1. ordered In0.2Ga0.4Al0.4N (Imm2, orthorhombic), neutral antisite gallium on the aluminum sublattice (GaAl), calculated in a cell of 30 atoms: hybrid DFT (HSE06) average nearest-neighbor outward relaxation at the defect site 0.050 Å, greatest distance moved by any host atom 0.051 Å
2. Zn7S2Te5 (R3m), neutral Zn vacancy (site 3 of 7), 42-atom cell: DFT (r2SCAN) average nearest-neighbor outward relaxation at the defect site -0.189 Å, greatest distance moved by any host atom 0.213 Å
3. Ru2CuO6 (P42/mnm), neutral Cu-on-Ru antisite, 36-atom cell: DFT (r2SCAN) average nearest-neighbor outward relaxation at the defect site 0.059 Å, greatest distance moved by any host atom 0.123 Å
4. YSc2Zn (P4/mmm), neutral Y-on-Zn antisite, 32-atom cell: DFT (r2SCAN) average nearest-neighbor outward relaxation at the defect site 0.221 Å, greatest distance moved by any host atom 0.446 Å
5. WVS2Se2 (P3m1, trigonal), neutral vacant selenium site (Va_Se) (site 2 of 4), calculated in a cell of 36 atoms: r2SCAN+D3(BJ) average nearest-neighbor outward relaxation at the defect site -0.084 Å, greatest distance moved by any host atom 0.094 Å
6. In3Ga4As7 (R3, rhombohedral), neutral vacant arsenic site (VAs) (site 1 of 3), calculated in a cell of 28 atoms: DFT (r2SCAN) average nearest-neighbor outward relaxation at the defect site -0.202 Å, greatest distance moved by any host atom 0.776 Å
7. Pt3Cu5 (Cmmm, orthorhombic), neutral antisite copper on the platinum sublattice (CuPt) (next to 10 Cu and 2 Pt), calculated in a cell of 32 atoms: DFT (r2SCAN) average nearest-neighbor outward relaxation at the defect site -0.035 Å, greatest distance moved by any host atom 0.055 Å
8. covellite CuS (P63/mmc), neutral Cu vacancy (3-fold site), 36-atom cell: DFT (r2SCAN) average nearest-neighbor outward relaxation at the defect site -0.048 Å, greatest distance moved by any host atom 0.063 Å
9. Nb4Pt5Ge5 (P1, triclinic), neutral vacant niobium site (VNb), calculated in a cell of 28 atoms: DFT (r2SCAN) average nearest-neighbor outward relaxation at the defect site -0.053 Å, greatest distance moved by any host atom 0.150 Å
10. ZrAsS (C2/m, monoclinic), neutral vacant sulfur site (VS), calculated in a cell of 30 atoms: DFT (r2SCAN) average nearest-neighbor outward relaxation at the defect site 0.153 Å, greatest distance moved by any host atom 0.158 Å
11. Bi2OS2 (Cmc21, orthorhombic), neutral vacant bismuth site (VBi) (4-fold site), calculated in a cell of 30 atoms: DFT (r2SCAN) (remark: doubtful: the result may have an error that comes from the set-up or the analysis) average nearest-neighbor outward relaxation at the defect site 0.939 Å
12. ordered Mg0.625Zn0.375O (P2/m, monoclinic), neutral vacant magnesium site (VMg) (site 2 of 3), calculated in a cell of 32 atoms: DFT (r2SCAN) average nearest-neighbor outward relaxation at the defect site 0.110 Å, greatest distance moved by any host atom 0.151 Å
13. V3Ag2SbS6 (P-62m, hexagonal), neutral vacant vanadium site (Va_V), calculated in a cell of 36 atoms: DFT (r2SCAN) average nearest-neighbor outward relaxation at the defect site 0.029 Å, greatest distance moved by any host atom 0.260 Å
14. SnZnSe2 (Pmmn, orthorhombic), neutral vacant selenium site (VSe) (4-fold site), calculated in a cell of 32 atoms: DFT (r2SCAN) average nearest-neighbor outward relaxation at the defect site -0.226 Å, greatest distance moved by any host atom 0.251 Å
15. ordered Ge0.0625Si0.9375 (Pmm2, orthorhombic), neutral vacant silicon site (VSi) (site 7 of 11), calculated in a cell of 32 atoms: DFT (PBEsol) average nearest-neighbor outward relaxation at the defect site -0.189 Å, greatest distance moved by any host atom 0.241 Å
16. Sr3Cr2O8 (R-3m, rhombohedral), neutral vacant strontium site (VSr) (10-fold site), calculated in a cell of 26 atoms: DFT (r2SCAN) average nearest-neighbor outward relaxation at the defect site 0.046 Å, greatest distance moved by any host atom 0.159 Å